| Compound | Case | Functional | Remark | Fragment rise at 140.8 fs [Å] | Fragment rise at 172.3 fs [Å] | Fragment rise at 205.3 fs [Å] | Fragment rise at 242.83 fs [Å] | Fragment rise at 283.3 fs [Å] | Fragment rise at 322.3 fs [Å] |
|---|---|---|---|---|---|---|---|---|---|
| hydroxylated monoclinic HfO2(001), with 7.6 bridging OH per nm², then modified (OH replaced by Cl: 0.9 per nm²) | recoil ejection of HfCl from the surface, kick along the outward normal to the group HfCl as a whole with ligands that it shared with its neighbours, which has 5 Hf-O and 1 Cl-Hf bonds to the surface and whose Hf lies 1.80 Å below the highest atom, 1.06 nm² cell at 0 K, one trajectory after a recoil of 18.21 eV, the departing fragment being the kicked atoms with any ligands that hung on them, less any that have broken away | r2SCAN molecular dynamics | may be off, as the trajectory didn't conserve energy well | 3.51 | 4.00 | 4.51 | 5.01 | 5.52 | 6.00 |